Computed values

Formula & Case & Method & Remark & Result \\
\hline
amorphous InGaZnO4 of low density (5.24 g/cm³) & O atom (bonded to 1 In and 2 Ga; 3.04 Å from the defect) at interstitial H (charge -1; as H on metal; nearest metals In at 1.8 Å, In at 1.9 Å, Zn at 2.6 Å, Ga at 2.8 Å and In at 3.4 Å) & LAK on r2SCAN geometries & such values missed their lab check; a learned potential made the glass; usually not the lowest form at this charge; includes a lasting rearrangement of the glass & C_Q(¹⁷O) 4.45 MHz \\
Ga-Zn-O in the amorphous phase (Ga:Zn at. ratio 1:1) & H atom (neighbours Zn at 1.68 Å (which has 3 O), Zn at 1.75 Å (3 O); nearest O at 2.79 and 2.90 Å) at an O vacancy holding one H (charge +1; as H on metal; the missing O was bonded to 2 Ga and 2 Zn; nearest metals Zn at 1.6 Å, Zn at 1.9 Å, Ga at 3.1 Å, Zn at 3.1 Å and Ga at 3.2 Å) & r2SCAN & such values missed their lab check, which had only other elements; a learned potential made the glass; includes a lasting rearrangement of the glass & ²H C_Q 0.053 MHz; electric-field-gradient (EFG) asymmetry η 0.49 \\